DFT results

Calculations on Pt5Pd3 (space group R-3m, No. 166) with EAM (force field) yield a min. optical phonon freq. at Γ (imag. as negative) of 74.68 cm⁻¹. Calculations on Pt3AlNi4 (space group Pmm2, No. 25) with MACE-MPA-0 (machine-learned potential) yield a min. optical phonon freq. at Γ (imag. as negative) of 47.32 cm⁻¹. Calculations on V2Al (space group I4/mmm, No. 139) with DFT-r2SCAN yield a min. optical phonon freq. at Γ (imag. as negative) of 275.6 cm⁻¹. With PET-MAD-S 1.6 (machine-learned potential), we obtain for Cu5HF4 (space group R-3m, No. 166) a min. optical phonon freq. at Γ (imag. as negative) of -94.28 cm⁻¹.